DFT results

Crystal; System; Functional; Remark; Stable charge with the Fermi level at the VBM of amorphous InGaZnO4 [e]; Stable charge with the Fermi level at the CBM of amorphous InGaZnO4 [e]
near-interfacial O_i defect in an a-SiO₂/a-InGaZnO₄ stack; 0.4 Å into the amorphous InGaZnO4 from interface 2, bonded to 1 O + 1 Si at charge +1, bonded to 1 Si + 1 Zn at charge -2; r2SCAN; "one site in one model; shallow levels aren't counted; the defect moves or rebonds away from this site"; 0.00; -2
V_O with NH added, near the amorphous Al₂O₃/amorphous InGaZnO₄ interface; 0.7 Å deep in a-InGaZnO₄, measured from interface 2; r2SCAN; "one site in one model; shallow levels aren't counted; the passivant doesn't stay bonded at the defect; includes a wider rearrangement of the stack"; 2; 0.00
an O vacancy near the interface of amorphous HfO2 on amorphous InGaZnO4; 5.2 Å into the amorphous InGaZnO4 from interface 2, at a site bonded to 1 Ga + 2 In; HISS; "one site in one model; shallow levels aren't counted; includes a wider rearrangement of the stack; a lower structure may be missing"; 2; 0.00